Q: What does HSE06 give for the point defect V_Zn^{×} (next to 2 Hf and 10 Zn) in tetragonal HfZn8 (I4/mmm) (27-atom supercell, Hf-rich conditions) (remark: doubtful: it includes the strain energy of another functional's geometry)?
A: The energy of formation is 0.59 eV.

Q: What does HSE06 give for the point defect V_Sn^{×} in tetragonal NaBaAgSnS4 (I-4) (32-atom host supercell, chemical potentials taken from the elemental phases) (remark: doubtful: it includes the strain energy of another functional's geometry)?
A: The energy of formation is 6.09 eV.